{"compound": "Mo2SSeTe2", "space_group": "P3m1", "method": "rev-vdW-DF2", "heat of formation [eV per atom]": -0.51}
{"compound": "Nb2 S5", "space_group": "Pnma", "method": "MACE-MPA-0 (machine-learned potential)", "heat of formation [eV per atom]": -0.67}
{"compound": "Co2 In1 Lu1", "space_group": "Pmma", "method": "AM05", "remark": "doubtful: it includes the strain energy of another functional's geometry", "heat of formation [eV per atom]": -0.22}
{"compound": "Ca1 Ge1 Ni2 Si1", "space_group": "P4/nmm", "method": "r²SCAN", "heat of formation [eV per atom]": -0.58}
{"compound": "Ge1 Se3", "space_group": "P2₁/m", "method": "SCAN", "remark": "doubtful: it includes the strain energy of another functional's geometry", "heat of formation [eV per atom]": -0.03}
{"compound": "Ca1 Hf2 K1 O6", "space_group": "Cmmm", "method": "r²SCAN", "heat of formation [eV per atom]": -3.21}
{"compound": "Al5 As1 Ga1 P5", "space_group": "Pmm2", "method": "GGA-PBEsol", "heat of formation [eV per atom]": -0.52}
{"compound": "Pb4 S3 Se1", "space_group": "Pmm2", "method": "rev-vdW-DF2", "heat of formation [eV per atom]": -0.59}